GGA-PBEsol gives tetragonal LaInAl₂N₄ [#82] a volume of 13.7 Å^3/atom.

r2SCAN+SOC predicts that hexagonal MgTi₄InN₂ [#187] has a volume of 14.5 Å^3/atom.

TM predicts that orthorhombic RhB₂ [#59] has a volume of 9.1 Å^3/atom.

PET-MAD-S 1.6 (machine-learned potential) predicts that tetragonal InBN₂ [#115] (under biaxial strain of +0.75% in the (110) plane) has a volume of 10.0 Å^3/atom.

r²SCAN gives CaPb2TeO6 [C2/m] a volume of 14.3 Å^3/atom.

r2SCAN+D3(BJ)-ATM gives Zr4AgAl3 [I4/mmm] a volume of 19.1 Å^3/atom.

r²SCAN predicts that triclinic Na₂CdZn₃AlGaS₈ [#1] has a volume of 22.0 Å^3/atom.

GAM gives tetragonal In₂Al₂AsSb₃ [#115] a volume of 32.7 Å^3/atom.